First-principles data

Co(acac)2 adsorbed on Co/Si-terminated CoSi(100) precovered with 2.6 N(CH3)2 per nm², 1.56 nm² cell, acac: acetylacetonate by rev-vdW-DF2 => shortest bond from adsorbate Co to surface Co 2.56 Å, nearest-neighbour Co_ads–Si_surf distance 2.72 Å, nearest-neighbour C_ads–Co_surf distance 2.02 Å, nearest-neighbour O_ads–Si_surf distance 1.75 Å, longest C-C bond length in the adsorbate 1.51 Å, d_max(Co-O) within the adsorbate 2.01 Å